Crystal, Space group, Theory, Remark, Ratio of bulk to shear moduli (K/G), P-wave velocity VP [km/s], Speed of sound (transverse waves) [km/s], Average elastic wave velocity vm [km/s], Characteristic Debye temperature Θ [K], Minimal lattice thermal conductivity (k_min) [W/(m·K)]
BaTa2Nb2O6 (barium tantalum niobium oxide), "P4/mmm, tetragonal", DFT (r2SCAN), "metallic, and in good metals electrons carry most of the heat", 1.65, 6.58, 3.81, 4.23, 535, 1.4
Pu(SeO3)2, "P21/c, monoclinic", DFT (r2SCAN), -, 1.68, 3.63, 2.09, 2.32, 283, 0.73
Y-Fe-Pt compound YFePt6, "P4/mmm, tetragonal", DFT (r2SCAN), "metallic, and in good metals electrons carry most of the heat", 2.66, 4.30, 2.15, 2.42, 286, 0.76
CaFeAl11, C2/m, DFT (r2SCAN), "metallic, and in good metals electrons carry most of the heat", 1.84, 6.84, 3.84, 4.28, 498, 1.2
SrPt2GeSi, P4/nmm, DFT (r2SCAN), "metallic, and in good metals electrons carry most of the heat", 3.19, 4.13, 1.94, 2.19, 244, 0.63
Sc-Zr-Co compound Sc2Zr3Co2, "C2/m, monoclinic", DFT (r2SCAN), "metallic, and in good metals electrons carry most of the heat", 2.11, 5.03, 2.71, 3.02, 333, 0.79
C8H6Cl2HgN4, "P2/c, monoclinic", r2SCAN+rVV10, -, 3.00, 3.13, 1.50, 1.69, 222, 0.67
MgPd6Si4 (magnesium palladium silicide), "P-6m2, hexagonal", DFT (r2SCAN), "metallic, and in good metals electrons carry most of the heat", 4.04, 5.29, 2.28, 2.58, 312, 0.91